First-principles data

GFN1-xTB (tight binding) gives B5AlP5As (P3m1) a volume of 13.6 Å³/atom.
r²SCAN gives Ga4Al3As3Sb4 (R3m) a volume of 26.5 Å³/atom.
r²SCAN gives orthorhombic AlCuPt$_3$Ti (Amm2) a volume of 14.7 Å³/atom.
PBEsol gives rhombohedral AlGa$_3$N$_3$P (R3m) ((0001)-plane biaxial strain: -1%) a volume of 12.9 Å³/atom.